{"formula": "ordered YSc0.5In0.5GaN3", "sg": "Cm", "xc": "r²SCAN+SOC", "remark": "doubtful: it includes the strain energy of another functional's geometry", "ΔH_mix relative to Sc3InGa2N6 (Cm) and Y3InGa2N6 (Cm) [meV atom⁻¹]": 19.59}